First-principles data

KAlPH in P63mc, on the lattice of RbAlPH / r²SCAN / calculated direct band gap 3.156 eV
Ba3OTe2 in P-3m1 / r2SCAN0 / calculated direct band gap 3.326 eV
molybdenum dinitride in P63/mmc, +2.4% uniaxial strain along [11-20], other dimensions held / HSE / calculated direct band gap 1.464 eV
Mn3Co4Sn in I4/mmm / r²SCAN / net spin moment 1.64 Bohr magnetons per atom
IrCu2 in P-62m / GGA-PBEsol / bulk modulus B 217 GPa
K2MgHfTe4 in I-42m / GGA-PBEsol / hole effective mass (harmonic mean over directions) 0.791 m₀ / VRH shear modulus G 10.57 GPa / polycrystalline Young's modulus (Hill) 26.87 GPa / C11 31.26 GPa / C12 10.25 GPa
Ga2Al4PNAs4 in Cm, +1.5% shear strain between [001] and [010] / PET-MAD-S 1.6 (machine-learned potential) / softest optical mode frequency at q = 0 (negative if unstable) 82.61 1/cm
MgAgCuIn in F-43m / GGA-PBEsol / density of states within about 0.2 eV of the Fermi energy 0.206 states/eV per atom / mean magnitude of the group velocity on the Fermi surface 13.63 10⁵ m/s / VRH shear modulus G 27.03 GPa / polycrystalline Young's modulus (Hill) 73.54 GPa / C11 98.08 GPa / C12 82.54 GPa
Lu2RuNi3 in R-3m / r2SCAN-L (remark: doubtful: it includes the strain energy of another functional's geometry) / E_f -0.42 eV/atom
HfRh2Ga in I4/mmm / r²SCAN / V/N 15.3 Å³/atom
NaLi2As in R3m / r²SCAN / mass per unit volume 2.246 g/cm3 / mean NN distance 2.612 Å / length of lattice vector a 4.383 Å / c-axis length 14.91 Å / average nearest-neighbor distance at the 10-coordinate As site 2.815 Å
K3La3S3TeSe2 in Cm / r²SCAN / hole effective mass (harmonic mean over directions) 0.831 m₀ / highest Gamma-point phonon wavenumber of the calculated cell 222.4 1/cm / ΔH_mix relative to KLaSSe (R3m) and KLaSTe (R3m) 4.202 meV atom⁻¹
PbCd4Se5 in Imm2 / SCAN (remark: doubtful: it includes the strain energy of another functional's geometry) / E_f -0.61 eV/atom
K3HF2 in P-3m1 / PET-MAD-S 1.6 (machine-learned potential) / V/N 19.8 Å³/atom
SeAsPO6F2 in P3 / DFT-LDA / me* 1.12 m₀
La2CoNiO6 in R-3, +1.2% shear strain between [11-20] and [1-100] / HISS / largest local spin magnetic moment μ_spin 1.695 μ_B / elastic strain energy 0.382 meV atom⁻¹ / tangential stress 0.922 GPa